First-principles data

At the DFT (r2SCAN) level, Ti2NiPtGa2 (P-6m2) (remark: metallic, and in good metals electrons carry most of the heat) shows a bulk over shear modulus of 2.51, a longitudinal sound speed of 5.17 km/s, a transverse sound speed of 2.64 km/s, a mean sound speed of 2.95 km/s, a Debye temperature of 360 K and a minimum lattice thermal conductivity of 0.97 W/(m K).
At the r2SCAN+rVV10 level, Cs3Li2PuCl9 (P-3m1) shows an energy above hull of 12 meV/atom, a cohesive energy of 3.69 eV/atom, a density of 3.80 g/cm³ and a formation energy with spin-orbit coupling of -2.290 eV/atom.